First-principles data

Q: What does r2SCAN give for a (010)-oriented surface of alpha-cesium monoantimonide [P2_12_12_1]?
A: The surface energy is 0.2 J/m2.

Q: What does r2SCAN give for a (12-32)-oriented surface of trigonal AlCoFe4 [P3m1]?
A: The surface energy is 2.6 J/m2.

Q: What does r2SCAN give for a (10-12)-oriented surface of 6H-Mn2ErBa3O9?
A: The surface energy is 1.0 J/m2.

Task: estimate the r2SCAN result for a (211)-oriented surface of orthorhombic Ni2PrCaO6 [Pmn2_1].
Answer: surface energy 1.3 J/m2

Task: estimate the r2SCAN result for a (100)-oriented surface of tetragonal Fe4CaB4 [P4_2/n].
Answer: surface energy 2.0 J/m2

Task: estimate the r2SCAN result for a (11-21)-oriented surface of hexagonal Al2Pt3Ca [P6/mmm].
Answer: surface energy 1.5 J/m2

Task: estimate the r2SCAN+rVV10 result for the (0001) surface of ScSbTe3 [R3m].
Answer: surface energy 0.2 J/m2

Q: What does r2SCAN give for a (11-21)-oriented surface of hexagonal Al2Fe6B [P-62m]?
A: The surface energy is 2.3 J/m2.

Task: estimate the r2SCAN+rVV10 result for the (001) surface of Hg3Bi4Sb2 [C2/m].
Answer: surface energy 0.4 J/m2

Task: estimate the r2SCAN result for a (201)-oriented surface of orthorhombic SnNiTm [Pnma] (without spin polarization).
Answer: surface energy 1.4 J/m2

Q: What does r2SCAN+rVV10 give for the (100) surface of Hg4Te3Se [Pmn21] (remark: perhaps lowered by a distortion)?
A: The surface energy is 0.2 J/m2.

Task: estimate the r2SCAN result for a (12-32)-oriented surface of rhombohedral MgTe6O13 [R-3].
Answer: surface energy 0.4 J/m2